Crystal	Symmetry	System	Theory	Remark	Result
Ga2O3 in the amorphous phase	-	O atom (of a hydroxyl; neighbours Ga at 1.91 Å (which has 4 O), Ga at 2.05 Å (6 O), Ga at 2.30 Å (6 O); H at 0.976 Å; 0.98 Å from the defect) at interstitial H (charge +1; as a hydroxyl; nearest metals Ga at 2.3 Å, Ga at 2.4 Å, Ga at 2.7 Å, Ga at 2.7 Å and Ga at 3.0 Å)	r2SCAN with a full core hole	such values missed their lab check; a learned potential made the glass	E_onset(with defect) − E_onset(without defect) for the same atom's O K-edge absorption 1.70 eV; shift of the intensity-weighted mean energy of the O K-edge absorption vs. the same atom with the defect absent 0.50 eV
hexagonal La2O3	-	nitrogen dopant on an oxygen site neighboring an aluminum dopant on a lanthanum site, charge -1, on the O site with 4 La at 2.37 to 2.45 Å, atom: Al with 3 O at 1.82 to 1.85 Å, 1 N at 1.86 Å and 1 La at 3.20 Å, part of the defect	HSE06 ΔSCF on r2SCAN geometries	such values missed their lab check, which had only other elements	Al 2p XPS chemical shift vs. Al on the La site (q = 0) -0.57 eV
TiSi2	Cmcm	Mn on Ti's site	r2SCAN	-	QTAIM atomic charge q(Mn) 0.53 e; atomic magnetic moment of manganese 2.90 μB; relaxation volume -1.9 Å³; shortest Mn-Si interatomic distance 2.56 angstrom
MoP	P-6m2	B migration by the interstitial mechanism, in the slowest direction, within the (001) plane	r2SCAN+rVV10 + harmonic transition-state theory on rescaled r2SCAN geometries and vibrations	not checked against measurements; most of the impurity would be trapped at vacancies, so a measured diffusivity would be lower	log₁₀[D(100 °C)/(m² s⁻¹)] -29.9; log₁₀[D(400 °C)/(m² s⁻¹)] -19.5; log₁₀[D(800 °C)/(m² s⁻¹)] -14.7; Arrhenius activation energy E_a of diffusion at 400 °C 1.72 eV; log10 of the diffusion pre-exponential factor D_0 (m²/s) at 400 °C -6.6
clean MgO(100) surface	-	ordered monolayer of the carboxylic acid C5H10O2 (R-COOH → RCOO* + H*, R = butyl, H* on a surface anion)	r2SCAN+rVV10 on rev-vdW-DF2 geometries	not checked against measurements; a small difference, which magnifies errors	grafting energy per additional molecule between grafting densities of 3.25 and 3.79 nm⁻² (negative = favourable) -1.5 eV; grafting energy per additional molecule between grafting densities of 3.79 and 4.55 nm⁻² (negative = favourable) -2.4 eV
Br migration in bulk Rh	-	-	RPBE	the same calculation in r2SCAN missed its lab check	activation energy of diffusion, E_a, with any defect formation energy included 2.72 eV
adsorbed N2 on Ru(0001) with preadsorbed CH3 at 5.9 per nm²	-	cell cross-section 1.02 nm^2	RPBE//rev-vdW-DF2	the same calculation in rev-vdW-DF2 missed its lab check on clean surfaces	binding energy to the surface (negative if bound) -0.41 eV; adsorption energy penalty vs. the clean surface (positive = weaker binding) -0.10 eV
cleavage of the Si–O bond in the cluster model Si(NH2)2(OH)–OSiH3 of silicon oxynitride by HF with HCl in water	-	associative reaction path, 1 M etchant as a preformed complex, 3 added explicit waters	ωB97M-V/SMD//B3LYP-D4	this method missed its lab check; probably overstates the barrier, as another protonated group would leave first; another path, with a much lower barrier, may be taken instead	gas-phase electronic energy term in the Gibbs free energy barrier ΔG‡ at 25 °C 42.2 kJ mol⁻¹; continuum solvation contribution to the Gibbs energy of activation at 25 °C -10.9 kJ mol⁻¹; zero-point correction to the Gibbs free energy barrier at 25 °C -3.1 kJ mol⁻¹; thermal enthalpy contribution to the Gibbs free energy of activation at 25 °C -1.8 kJ mol⁻¹; -TΔS term in the Gibbs free energy barrier at 25 °C 3.0 kJ mol⁻¹
AlSb (F-43m) with S on 6.25% of the Sb sites (1.1×10²¹ cm⁻³)	-	periodic array of neutral dopants, at the undoped r2SCAN+rVV10 lattice, no spin-orbit coupling	TASK on r2SCAN geometries	not checked against measurements; dopant states pin the Fermi level, so the carrier count is an estimate	E_F relative to the CB edge (undoped host, rigid bands, equal number of added electrons) 0.269 eV; electronic density of states at E_F from the undoped band structure, rigidly filled with the same number of conduction electrons 5.7e+21 per eV per cm³
Ge(100)-p(2×2) (clean, buckled dimers)	-	C atom (in C5H5; bonded to H and 2 C; C-C 1.41 to 1.45 Å; one of 2 alike) of the adsorbed product of the step MgCp2 → Mg(C5H5)* + C5H5*, adsorbed at a surface density of 0.78 × 10¹⁴ per cm²	r2SCAN ΔSCF on r2SCAN+rVV10 geometries	its lab check passed, but had no case like this; the product may have lower forms	BE(C 1s) relative to E_vac of the surface prior to adsorption (single-line experimental calibration) 289.36 eV
cubic Y2O3	-	copper dopant on an yttrium site, charge +2, spin 1, on the Y site with 6 O at a mean 2.28 Å, about C1 symmetry, nucleus: Cu with 4 O at 1.85 to 1.90 Å, part of the defect, 3.05 Å from the atom with the most spin	r2SCAN on HSE06 geometries	transition-metal guests' couplings missed their lab check; a lower, rearranged state exists	⁶³Cu isotropic hyperfine constant -0.15 MHz; dipolar ⁶³Cu hyperfine coupling A_dip (A∥ = A_iso + 2A_dip) 4.69 MHz
amorphous indium gallium zinc oxide with an atomic ratio of In:Ga:Zn = 5:1:6	-	Ga atom (bonded to 4 O at 1.80 to 1.85 Å), defect-free, melt-quenched sample 7	r2SCAN with semicore states	such values missed their lab check; a learned potential made the glass	⁷¹Ga NMR quadrupolar coupling parameter C_Q -9.4 MHz
zinc-blende GaP	F-43m	Si on Ga's site next to a vacancy of Ga, charge +1, spin 3/2, about Cs symmetry, nucleus: P with 4 Ga at 2.36 to 2.37 Å, 3.79 Å from the atom with the most spin, mean of 2 alike	HSE06	the ground state is unsure; the isotropic part lacks core polarization	eigenvalue of A(³¹P) closest to zero 5.40 MHz; intermediate-magnitude principal value of the ³¹P hyperfine tensor 5.72 MHz; ³¹P HFC A_zz (principal value of largest magnitude) 25.0 MHz
bare tetragonal SrTiO3(001), SrO-ended	-	ordered monolayer of the thiol C10H5F17S (R-SH → RS* + H*, R = 1H,1H,2H,2H-perfluorodecyl, H* on a surface anion)	BEEF-vdW on rev-vdW-DF2 geometries	this kind of calculation missed its lab check	most favourable monolayer density in terms of energy per molecule (of 1.65, 2.2 and 3.3) 1.65 molecules/nm²
Cu	Fm-3m, no. 225	solute element Mg at the (111)-oriented free surface, unreconstructed stepped (557) surface with 12.4 Å wide terraces and close-packed A-type steps ({100}-type microfacets), one Mg every 7.6 Å along the step direction	PBEsol	the same calculation in r2SCAN+rVV10 missed its lab check	step-edge binding energy E_b (most favourable terrace site to most favourable step site, positive for attraction to the step) 0.21 eV; change in step formation energy per unit length when Mg moves from a terrace site to a step site -28 meV/Å; base-10 logarithm of the occupation of the most favourable step site relative to the most favourable terrace site (dilute Boltzmann approximation, 25 °C) 3.6; base-10 logarithm of the occupation of the most favourable step site relative to the most favourable terrace site (dilute Boltzmann approximation, 200 °C) 2.3; base-10 logarithm of the occupation of the most favourable step site relative to the most favourable terrace site (dilute Boltzmann approximation, 400 °C) 1.6
amorphous In-Zn oxide (In:Zn = 5:1)	-	O atom (bonded to 3 In and 1 Zn; to 2 In and 1 Zn without the defect; 3.25 Å from the defect) at an O vacancy (charge +2; the missing O was bonded to 3 In and 1 Zn; nearest metals Zn at 1.3 Å, In at 2.3 Å, In at 2.4 Å, In at 2.9 Å and Zn at 3.2 Å)	r2SCAN	not checked against measurements; a learned potential made the glass; includes a lasting rearrangement of the glass; without the cell's charged background, about 0.2 eV higher per unit of positive charge; with the core hole its sign may differ	initial-state ΔBE(O 1s) vs. the O mean in the defect-free film 0.30 eV; ΔE_B(O 1s, initial state) with respect to the same site in the defect-free cell 0.50 eV
[Zr(C10H14N2O8)(H2O)2]²⁺(aq)	-	dodecahedral, singlet, ligand bound by 2 amine N and 4 carboxyl O, protonated at carboxyl O ×2; ligand, in any protonation state: ethylenediaminetetraacetate	B3LYP-D4/C-PCM with no outer waters	-	d(O–H) of the most positively charged hydrogen 0.980 angstrom; vibrational ZPE 824.7 kJ mol⁻¹; co-ordination number of the zirconium centre 8
cobalt on Al sites in the Al3Sc(111) / Ti-terminated TiN(111) coincidence interface	-	Γ = 1/0.87 atoms/nm², 1:4 interface supercell, twisted by 0°, TiN lattice strained -3.4% and -3.4%	r2SCAN	not checked against measurements; an idealized interface, with no sites tried inside the TiN	energy of the solute at its most stable segregation site minus that on a substitutional site in bulk Al3Sc 0.16 eV
protonolysis reaction SiI2(CH3)2(g) + HI(g) → SiI3CH3(g) + CH4(g)	-	-	PBE0-D3(BJ)//ωB97X-D3(BJ)	-	ΔH of reaction at 298 K -71.0 kJ mol⁻¹
bare tantalum (110) substrate	-	band of the bend of CH bonded to two C and Ru (the 2nd highest in wavenumber of 6 such; one mode per cell) at the reacting site after the step RuCp2 → Ru(C5H5)* + C5H5*, supercell cross-section 1.2 nm²	PBEsol	such values missed their lab check in r2SCAN+rVV10; the product may have lower forms	harmonic vibrational frequency 1223 cm^-1
polar orthorhombic HfO2	Pca21, no. 29	lanthanum dopant on a hafnium site, charge +1, spin 1, about C1 symmetry, nucleus: O with 1 O at 2.08 Å and 4 Hf at 2.20 to 2.30 Å, 6.36 Å from the atom with the most spin	r2SCAN on HSE06 geometries	a lower, rearranged state exists; the defect's images may have set the spin's place; the electron may be partly the host's own	¹⁷O quadrupolar coupling constant C_Q -5.64 MHz; net spin within the atom's Voronoi cell 0.365 electrons
bare W(110) slab	-	surface W atom (bonded to 10 W, and to Si and I of the adsorbate; 0.1 Å above the adsorbate-free surface's top heavy atom; one of 2 alike) beside intact adsorbed SiH2I2, adsorbed at a surface density of 0.88 × 10¹⁴ per cm²	PBEsol ΔSCF on r2SCAN+rVV10 geometries	its lab check passed, but had no case like this; at best metastable, as a reacted form is lower	W 4f7/2 binding energy (referenced to the Fermi level, calibrated to one measured line) 31.26 eV; W 4f7/2 core-level shift with respect to the substrate line -0.13 eV
amorphous indium gallium zinc oxide with an atomic ratio of In:Ga:Zn = 1:1:4	-	Zn atom (bonded to 5 O and 1 H; to 5 O without the defect; 1.78 Å from the defect) at interstitial H (charge -1; as H on metal; nearest metals Zn at 1.6 Å, Zn at 1.8 Å, Zn at 2.7 Å, Zn at 3.0 Å and Ga at 3.1 Å)	r2SCAN	such values missed their lab check; a learned potential made the glass; usually not the lowest form at this charge	⁶⁷Zn quadrupole coupling constant (C_Q) 21.0 MHz; electric field gradient asymmetry parameter 0.33
gas-phase protolysis NbH3Cp2 + HCOOH → NbH2(HCOO)Cp2 + H2	-	-	ωB97M-V//ωB97X-D3(BJ)	this method missed its lab check on activation energies	enthalpy barrier at 298 K with respect to the free reactants on the singlet potential energy surface 89.4 kJ mol⁻¹